DFT results

## Mg3Zr4 (P63/m), Al substituting for Mg, 1 in 12
LDA results
N(E) within ~0.4 eV of EF: 0.850 states/eV per atom

## Heusler FeCo2Ge (Fm-3m), Si substituting for Co, 1 in 16
r²SCAN results
ΔE_sub: 2.61 eV